Computed values

monoclinic K2ZnSiTe4 in C2/c, #15; r²SCAN; magnetic moment per atom 0.0 μ_B/atom
trigonal Al2SiTe in P-3m1, #164; r²SCAN; magnetic moment per atom 0.0 μ_B/atom
orthorhombic AgTe5 in Cmcm, #63; r²SCAN; magnetic moment per atom 0.0 μ_B/atom
KNiTiS3 in P21/m; r²SCAN; magnetic moment per atom 0.0 μ_B/atom
triclinic Ca2V2O7 in P-1, #2; HSE; magnetic moment per atom 0.0 μ_B/atom
brucite-type Ni(OH)2; r2SCAN+U+rVV10; magnetic moment per atom 0.0 μ_B/atom
half-Heusler ZrPtSn; r²SCAN; magnetic moment per atom 0.0 μ_B/atom
Rh2BeGe in Fm-3m; r2SCAN+rVV10; magnetic moment per atom 0.0 μ_B/atom